First-principles data

| Crystal | Symmetry | System | Method | Density of states within about 0.2 eV of the Fermi level [states/eV per atom] |
|---|---|---|---|---|
| Nb2AsP | Imm2 | (010) surface, 6.8 Å film | PBE | 0.643 |